Calculated properties

formula & symmetry & case & method & remark & result \\
\hline
GaN & - & interstitial Be atom (Beᵢ), charge +2, C3v symmetry, local vibrational mode: the 3rd highest of 3, 2-fold degenerate, in a phonon gap & PBEsol at r2SCAN's lattice & its lab check passed, but had no case like this & harm. freq. 434 cm-1 \\
alpha-cristobalite SiO₂ (101) surface carrying 4.9 × 10¹⁴ single silanols/cm² & - & band of the bend of OH bonded to Si (mixed with the Si-O stretch of OH bonded to Si; motion of the slab's own bonds; the lower in wavenumber of 2 such; 2 modes per cell) at the reacting site before the step Zn-O-H* + HfCl4 → Zn-O-HfCl3* + HCl (earlier: ZnMe2 binds at O-H and loses Me as CH4, then H2O replaces the grafted group's Me with OH, releasing CH4), 1.6 nm² supercell & r2SCAN+rVV10 & such values missed their lab check in r2SCAN+rVV10 & intensity-weighted mean harmonic frequency 989 cm-1 \\
wurtzite ZnO & P63mc & S on O's site next to a vacancy of Zn, charge 0, Cs symmetry, further mode above the host's phonon bands: the 3rd highest of 3, largest on an O with 3 Zn as neighbours & r²SCAN & - & harm. freq. 611 cm-1 \\
clean p(2×2)-reconstructed Si(100) surface with asymmetric dimers & - & band of the bend of CH bonded to two C and Hf (mixed with the skeletal bend at CH bonded to two C and Hf; the 6th highest in wavenumber of 6 such; 4 modes per cell) at the reacting site after the step HfCp(NMe2)3 → Hf(C5H5)(NMe2)2* + NMe2*, 1.2 nm² supercell & rev-vdW-DF2 & the product may have lower forms & intensity-weighted mean harmonic frequency 811 cm-1 \\